Calculated properties

* amorphous InGaZnO4, O atom (bonded to 1 In and 2 Ga; 3.03 Å from the defect) at an O vacancy holding one H (charge -1; as H on metal; the missing O was bonded to 3 In and 1 Ga; nearest metals In at 1.6 Å, In at 1.8 Å, In at 2.2 Å, Zn at 3.5 Å and Ga at 3.6 Å): LAK on r²SCAN geometries (remark: such values missed their lab check; a learned potential made the glass; metals trap two of the electrons, and in HSE06 such forms are almost never as stable as charge +1) C_Q(¹⁷O) 5.83 MHz
* vacancy-compensated Sr-doped HfO2 (monoclinic, P21/c) with 3.12% Sr on cation sites and 1.56% vacancies on O sites, film constrained in plane to the (001) net of the polar phase, biaxially strained by -2%, own lowest-energy orientation, alloy modeled by one Hf31SrO63 SQS: r²SCAN+rVV10 mass density 10.281 g/cm3, effective polar vibrational mode frequency 357 cm⁻¹
* bare Cu(111) surface, band of the C-C stretch of CH bonded to two C (mixed with the bend of CH bonded to two C; the highest in wavenumber of 3 such; 2 modes per cell) at the reacting site after the step aniline → NHPh* + H* (aniline dissociates at a bond to H), simulation cell of 0.9 nm²: r²SCAN+rVV10 (remark: not checked against measurements; the product may have lower forms) IR intensity per cell from the dynamic dipole normal to the surface 2.1 km/mol
* α-gallium nitride, titanium dopant on a gallium site, +1 charge state, 1 × 10²⁰ defects per cm³, excluding scattering by free carriers, isotropic average: HSE06 (partly with r²SCAN force constants) + T-matrix and Boltzmann transport (remark: the same calculation in r2SCAN missed its lab check on dopants that give free carriers; the defect's scattering is probably a little low; from a small supercell, whose images affect the defect strongly) lattice thermal conductivity reduction at 300 K 23 %, thermal resistivity increment ΔW (300 K) 1.3 m K/kW
* polar orthorhombic hafnium oxide (Pca21), hydrogen interstitial defect, charge 0, spin 1/2, about C1 symmetry, nucleus: O with 4 Hf at 2.11 to 2.27 Å, 2.62 Å from the atom with the most spin: PBEsol on HSE06 geometries (remark: this charge is never the stable one; the electron may be partly the host's own) a_iso(¹⁷O) -16.1 MHz, ¹⁷O anisotropic hfi parameter (A∥ − a)/2 -8.09 MHz, site spin magnetisation (Voronoi-cell integration) 0.070 electrons
* bcc Mo(110) / P63/mmc Al3Ir(11-20) junction, lowest layer listed first, 9 and 1 surface cells matched, strain within 2.8%, close-packed rows parallel: PBEsol + Landauer transport (remark: the same calculation in r2SCAN missed its lab check on sharp joins of pure metals; an idealized interface) specific resistance 4.97 fΩ m², mean electron reflection probability for incidence from the lower Mo 88.6 %, mean electron reflection probability, upper Al3Ir side 53.6 %, specific Landauer conductance (per unit area) 0.1431 ×10¹⁵ S/m²
* gaseous Si(CH2SiMe3)Cl3, name: trichloro(trimethylsilylmethyl)silane: ωB97X-D3(BJ) ZPE correction 3.963 eV
* diamond cubic silicon, carbon interstitial defect next to substitutional boron, charge 0, spin 1/2, about C2v symmetry, nucleus: Si with 1 C at 1.87 Å and 3 Si at 2.34 to 2.44 Å, 1.87 Å from the atom with the most spin, mean of 2 alike: PBEsol on HSE06 geometries (remark: the isotropic part lacks core polarization) isotropic hyperfine constant a(²⁹Si) 16.2 MHz, axial component b of the ²⁹Si hyperfine tensor (A∥ = a + 2b) 0.09 MHz